{"compound": "Cu2 La3 Sn4", "space_group": "No. 12", "method": "r²SCAN", "mean Cu-site bond distance (CN = 3) [Å]": 2.527}